Simulation summary

- ZnBiInS4 (Imma), neutral In vacancy, 28-atom cell, from the pure elements: HSE06 (remark: doubtful: it includes the strain energy of another functional's geometry) E_form 5.1 eV